DFT results

## 4H-silicon carbide (P6_3mc, No. 186), carbon vacancy defect adjacent to a fluorine dopant on a carbon site, both defects at cubic (k) sites of the C sublattice, net magnetic moment 1 μB at q = +2 and 0 μB at q = +1, not the lowest-energy form but a metastable one at q = +1
HSE06 + one-dimensional multiphonon theory results
remark: from an extrapolated curve; other routes probably dominate; such values missed their lab check badly, and real capture can be far faster
direct multiphonon-emission cross section for conduction-band electron capture at 300 K, q = +2: 4.6e-20 cm²
direct multiphonon-emission cross section for conduction-band electron capture at 150 K, q = +2: 2.9e-20 cm²
direct multiphonon-emission cross section for conduction-band electron capture at 450 K, q = +2: 1.3e-19 cm²
nonradiative electron capture coefficient at 300 K, direct multiphonon emission, for a center initially in charge state +2: 9.1e-13 cm³/s
apparent activation energy for thermally activated electron capture, from σ_n(T) near 300 K, capture at charge +2: 0.05 eV